## (110)-oriented cubic Zn₂Ti₃O₈ surface, outermost layer a half layer of Ti₂O₄, subsurface 2 O, from the bulk band edges
r2SCAN results
IP: 8.13 eV